| Compound | Space group | Theory | Total magnetic moment per atom [μ_B/atom] |
|---|---|---|---|
| HgCu2GeSe2S2 | C2 | r²SCAN+rVV10 | 0.0 |
| ordered PbSe0.25S0.75 | R-3m | r²SCAN+rVV10 | 0.0 |